1. Cu2Mg(PO4)2 (P-1, no. 2): r²SCAN+U crystal density 4.06 g/cm³, decomposition energy (negative if stable) 33 meV per atom
2. TaMo8 (I4/mmm, no. 139): the Boltzmann equation for a metal (r²SCAN, scaled by Ziman's formula, with PBEsol's spin-orbit correction) ρ_ph(77 K) from Ziman's formula (r2SCAN, with any SOC correction) 0.71 μΩ cm
3. Ti5MnSb2 (I4/mcm, no. 140): DFT (r2SCAN) G 64 GPa, Young's modulus (Y) 160 GPa
4. Sb2OS2 (P-1, no. 2): r²SCAN with independent particles and HSE06's gap, at long wavelengths long-wavelength birefringence in the independent-particle approximation 0.170, independent-particle refractive index in the long-wavelength limit 2.99; vs measured: refractive index = 2.75 (kermesite, at 589 nm, anisotropic crystal)
5. PbW2O8(011) (P2/c, no. 13): DFT (r2SCAN) ionization energy 9.09 eV
6. La3SbN2 (Pmmn, no. 59): r²SCANh formation energy -1.59 eV per atom
7. VMnP (Pnma, no. 62): DFT (r2SCAN) crystal density 6.34 g/cm³, decomposition energy (negative if stable) -39 meV per atom, cohesive energy 4.51 eV per atom, electronic density of states at the Fermi level N(E_F) 0.60 per eV per atom
8. columbite MnNb2O6: hybrid DFT (HSE06) phonon mean-free-path at a normalised accumulated thermal conductivity of 0.5 at room temperature (Peierls–Boltzmann equation, HSE06) 23.1 nm, relative contribution of four-phonon processes to the scattering of heat-carrying modes at room temperature, from the Boltzmann transport equation with HSE06 4.0 %